Within RPBE//rev-vdW-DF2, the decomposition of adsorbed Ir(CH3C(CH2)CH3)(CO)3 to adsorbed Ir(CO)3 and CH3C(CH2)CH3 species on the Al/Ir-terminated (110) surface of IrAl (remark: this method puts whole depositions too far uphill) is found to have an energy change of the surface reaction, each species adsorbed on its own of -0.66 eV.
Within r2SCAN on r2SCAN+rVV10 geometries, a surface O atom (bonded to H and Zr; accepting an H bond from O; 0.4 Å above the adsorbate-free surface's top heavy atom) beside intact adsorbed acetic acid on surface-hydroxylated m-ZrO2(-111) (4.5 OH_br/nm²) (coverage = 0.75/nm2) (remark: at best metastable, as a reacted form is lower; a bond of the surface opens) is found to have an atoms-in-molecules (AIM) charge on O in the ground state of -1.27 e and a Bader charge on O in the core-hole state, including the charge of the hole of -0.82 e.
The etch step (*CH2)2(*O)SiF + HF(g) + HF(g) → (*CH2)(*O)SiF2 + *CH3 + HF(g) (HF breaking the Si-C back bond, with a second HF as the proton's relay; CH2 in place of two of the site's O neighbours) on silanol-terminated alpha-cristobalite SiO2 (101) surface, 4.9 OH nm⁻², all single silanols (1.63 nm² surface cell) was studied in r2SCAN+rVV10 (remark: not checked against measurements), where its total adsorption energy of both molecules before reaction, negative if bound equals -1.26 eV, its net reaction energy including product desorption, relative to the separated reactants equals -1.07 eV, its energy of reaction from the isolated reactants to the adsorbed products, without desorption equals -1.50 eV and its energy of the desorbed gaseous product relative to its adsorbed state equals 0.42 eV.
Within HSE06 on r2SCAN geometries, an O atom (bonded to 3 In at 2.03 to 2.07 Å) (the lower in coupling of 2 such) in amorphous In2O3 (a-In2O3) (non-defective cell, melt-quench realization 2) (remark: such values missed their lab check; a learned potential made the glass) is found to have a ¹⁷O QCC (C_Q) of 5.07 MHz.
Within r²SCAN, an O atom (bonded to 2 In and 2 Zn; 3.42 Å from the defect) at an O vacancy (charge +2; the missing O was bonded to 1 In and 3 Zn; nearest metals In at 2.1 Å, Zn at 2.3 Å, Zn at 2.7 Å, Zn at 3.1 Å and Zn at 3.2 Å) in amorphous In-Zn oxide (In:Zn = 1:3) (remark: such values missed their lab check; a learned potential made the glass) is found to have a ¹⁷O QCC (C_Q) of -1.64 MHz and a quadrupolar asymmetry parameter ηQ of 0.75.
Within r2SCAN+rVV10//rev-vdW-DF2, the reaction WCl* → W* + Cl* on Si-terminated tetragonal WSi2(112) (remark: this method puts whole depositions too far uphill) is found to have an energy change of the surface reaction, each species adsorbed on its own of 1.02 eV.
A Cd_i center in silicon-I (charge +1, spin 1/2, about Td symmetry, nucleus: Si with 4 Si at 2.34 to 2.47 Å and 1 Cd at 2.54 Å, 2.54 Å from the atom with the most spin, mean of 4 alike) was studied in PBEsol on HSE06 geometries (remark: this charge is never the stable one; probably depends on the cell's size), where its local spin population from Voronoi analysis equals 0.024 electrons.
An In atom (bonded to 5 O at 2.08 to 2.24 Å) (the higher in coupling of 2 such) in amorphous ternary oxide containing indium and zinc in a mole ratio of 5 to 1 (non-defective cell, melt-quench realization 2) was studied in LAK on r2SCAN geometries (remark: such values missed their lab check, which had only other elements; a learned potential made the glass), where its ¹¹⁵In NMR quadrupolar coupling parameter C_Q equals 283 MHz.
Within B2GP-PLYP-D3(BJ)//ωB97X-D3(BJ), gaseous CrO (name: chromium monoxide) (remark: this method's mean absolute error is over its lab check's limit; spin-contaminated) is found to have an adiabatic ionisation energy of 8.23 eV.
the aqueous cleavage of the W-O bond of WO2(OH)-OWO2OH (a cluster model of WO3) by H3PO4 (3 further explicit waters, etchant at 1 mol/L, a path on which the metal first binds the new group) was studied in PBE0-D3(BJ)/SMD//B3LYP-D4 (remark: this method missed its lab check; the change with temperature is unreliable; rough, as its top isn't a saddle; the metal has fewer neighbors than in many solids, so may react far more easily than its film; the metal may hold too few waters; ωB97M-V's barriers on metals are below measured ones; forms with a further bridge, which can be much lower, were left out), where its log10 of the pseudo-first-order Eyring rate constant per bond in s⁻¹ at 80 °C and 1 mol/L etchant equals 9.3 and its log10 of the pseudo-first-order Eyring rate constant per bond in s⁻¹ at 160 °C and 1 mol/L etchant equals 9.5.
A Mn_i center in titanium (Ti) (P63/mmc, #194) was studied in RPBE on r2SCAN geometries (remark: not checked against measurements), where its heat of solution of Mn from bulk manganese equals 1.36 eV.
the hcp Ru(0001) / 4 atomic planes of rock-salt ZrN(001) / hcp Ru(0001) junction (listed from the bottom up, matched at 5:3:5 surface cells, strained by up to 1.4%, each crystal's close-packed rows turned from the last one's by 14° then 14°) was studied in r²SCAN (remark: an idealized interface), where its ZrN/upper Ru interfacial interlayer spacing equals 2.47 angstrom, its d_min(N-Ru) between the ZrN and the top Ru equals 2.32 angstrom and its d_min(Zr-Ru) between the ZrN and the top Ru equals 2.56 angstrom.
Pca2₁ HfO2 with 3.12% Gd on cation sites and 1.56% F on anion sites (unstressed, a single quasi-random Hf31GdO63F supercell, uniform P reversal in which polar and spacer layers trade places) was studied in r2SCAN+rVV10 (remark: not checked against measurements; another path to the same state is lower), where its activation barrier for ferroelectric switching equals 94.9 meV per formula unit.
Within dielectric-dependent range-separated hybrid r2SCAN, free-standing monolayer MoSSe (Janus 2H) is found to have a calculated band gap energy of 2.59 eV.
Within LDA, wurtzite-type AlN with lutetium substituted on 16.7% of the cation sites (single-domain (0001) epitaxial film, -3% biaxial strain, alloy modeled by one Al40Lu8N48 SQS) (remark: not checked against measurements) is found to have a piezoelectric tensor component e33 of 1.22 C/m2, a piezoelectric tensor component e31 of -0.79 C/m2, a piezoelectric tensor component e15 of -0.59 C/m2 and a clamped-film piezoelectric coefficient e31,f of -1.26 C/m2.
Within scalar-relativistic r2SCAN, a pair of neutral Kr and Sr atoms in vacuum (unrestricted formalism, lowest electronic state obtained) is found to have a S² expectation value at an internuclear distance of 1.3 Å of 6.00, a S² expectation value at an internuclear distance of 1.4 Å of 0.00, a S² expectation value at an internuclear distance of 1.5 Å of 0.00, a S² expectation value at an internuclear distance of 1.6 Å of 0.00, a S² expectation value at an internuclear distance of 1.8 Å of 0.00 and a S² expectation value at an internuclear distance of 2 Å of 0.00.
wurtzite-type AlN with gadolinium substituted on 16.7% of the cation sites ((0001)-oriented film at +1% biaxial strain, single Al40Gd8N48 special quasirandom structure) was studied in HSE06 on r2SCAN+rVV10 geometries (remark: this method missed its lab check; 4f levels left out), where its calculated bandgap (counting any defect levels) equals 4.39 eV.
Within harmonic transition-state theory on optB88-vdW//rev-vdW-DF2, the reaction N2H4* → 2 NH2* on Ir(111) precovered with 7.8 NH per nm² (1.03 nm² cell) (remark: the same calculation in rev-vdW-DF2 missed its lab check on clean surfaces' barriers; the barrier may be too high, as the path starts above the reactants' lowest state; the layer rearranges into a higher form than its reference, and a lower one may exist; any barrier to entering the layer is left out) is found to have a base-10 logarithm of the reaction probability per incident gas molecule at 300 °C, if not blocked by the layer of -3.1.
heavily bismuth-doped Si3Ge (P-4m2) with 12.5% germanium-site substitution (1.5×10²¹ cm⁻³) (neutral dopants arranged periodically in an ordered alloy, fixed undoped r2SCAN cell, without spin-orbit interaction) was studied in TASK on r2SCAN geometries (remark: not checked against measurements), where its rigid-band EF − E_CBM of the pure host at equal electron concentration equals 0.611 eV and its rigid-band DOS at EF of the host at the same n-type carrier concentration equals 6.1e+21 per eV per cm³.
An O atom (bonded to 1 Ga and 2 Zn at 1.77 to 1.96 Å) in amorphous InGaZnO4 of low density (4.75 g/cm³) (defect-free, quenched sample 7) was studied in LAK on r2SCAN geometries (remark: such values missed their lab check; a learned potential made the glass), where its ¹⁷O QCC (C_Q) equals -4.09 MHz.
the gas-phase ion-pair formation e⁻ + PMe2(SMe) → PMe2⁺ + SMe⁻ + e⁻ was studied in B2GP-PLYP-D3(BJ)//ωB97X-D3(BJ) (remark: not checked against measurements), where its thermodynamic threshold energy at 0 K equals 8.99 eV.
Within PBE0-D3(BJ)//ωB97X-D3(BJ), gaseous Cp (name: cyclopentadienyl radical) is found to have an adiabatic ionisation energy of 8.24 eV.
Within PBE0-D3(BJ)//ωB97X-D3(BJ), the formation of the CO⁺/IrH(CO)3⁻ ion pair in electron collisions with free IrH(CO)4 molecules (remark: not checked against measurements) is found to have a thermodynamic threshold energy at 0 K of 13.80 eV.
H-decorated O vacancy near the interface of amorphous Al2O3 on amorphous InGa3Zn2O8 (2.0 Å from interface 1 on the amorphous Al2O3 side) was studied in r²SCAN (remark: one site in one model; includes a wider rearrangement of the stack; not checked against measurements), where its hydrogen binding energy (positive when bound, relative to the free atom) for a charge-conserving reaction at q = +1 equals 3.75 eV.